When gaseous Mo(allyl)(CO)2 (name: (allyl)dicarbonylmolybdenum) is calculated with B2GP-PLYP-D3(BJ)//ωB97X-D3(BJ) (remark: not checked against measurements), the VDE (anion) is 2.34 eV.